Computed values

formula  symmetry  system  method  remark  result
HfZrO4  Pc  Mg on Hf's site next to Y on Zr's site, polar orthorhombic phase, Hf and Zr in alternate (001) planes, charge -1, atom: Y with 8 O at 2.21 to 3.04 Å, part of the defect  PBEsol ΔSCF on r2SCAN geometries  such values missed their lab check, which had only other elements  ΔEB(Y 3d) relative to Y_Hf (q = -1) 0.36 eV
monoclinic zirconium oxide  P21/c, monoclinic  Y-F pair (Y_{Zr}–F_{i}), charge -2, atom: Y with 7 O at 2.21 to 2.43 Å and 1 F at 2.43 Å, part of the defect  PBEsol ΔSCF on r2SCAN geometries  such values missed their lab check, which had only other elements  ΔEB(Y 3d) relative to Y_Zr (q = -1) 0.15 eV